Simulation summary

DFT (r2SCAN) predicts that Ba3In2O4S2 (I4/mmm) has an electron effective mass of 0.24 m0.
DFT (r2SCAN) predicts that a Zr<sub>6</sub>N<sub>5</sub>(110) slab (C2/m) (4.6 Å thick film) has a theoretical band-gap energy of 0.00 eV.
DFT (PBEsol) gives ScZrSi (P4/nmm) a K<sub>0</sub> of 98 GPa.
optB88-vdW predicts that a neutral tin vacancy (site 2 of 2) in Pb<sub>3</sub>CdSn<sub>2</sub>Te<sub>6</sub> (Pm) (24-atom host supercell, chemical potentials taken from the elemental phases) (remark: doubtful: it includes the strain energy of another functional's geometry) has a defect formation enthalpy ΔH<sub>f</sub> of 1.19 eV.
hybrid DFT (HSE06) predicts that a neutral tellurium vacancy in Hg<sub>4</sub>ZnSeTe<sub>4</sub> (I-4) (30 atoms/cell) has a theoretical maximum gap around the Fermi energy of 1.013 eV and a theoretical energy gap between occupied and unoccupied states of 1.013 eV.
DFT (PBEsol) predicts that neutral antisite aluminum on the chromium sublattice in CrFe<sub>2</sub>Al (P4/mmm) (32-atom host supercell, chemical potentials taken from the elemental phases) has a defect formation enthalpy ΔH<sub>f</sub> of -1.34 eV.
MACE-MPA-0 (machine-learned potential) gives CaNi<sub>4</sub>Sb<sub>2</sub> (P4<sub>2</sub>/mnm) a Hill shear modulus of 37.60 GPa, an E<sub>Hill</sub> of 100.9 GPa, an elastic modulus C<sub>11</sub> of 122.0 GPa, an elastic modulus C<sub>12</sub> of 88.59 GPa, an elastic modulus C<sub>13</sub> of 93.61 GPa and an elastic modulus C<sub>33</sub> of 177.9 GPa.
optB86b-vdW gives Pd<sub>2</sub>NiAu (P4/mmm) an electronic density of states near the Fermi level (within about 0.2 eV) of 1.064 states/eV per atom, a mean Fermi speed of 2.857 10⁵ m/s, a spin polarisation in the vicinity of the Fermi level of -67.37 % and a highest spin moment of any atom of 0.848 μB.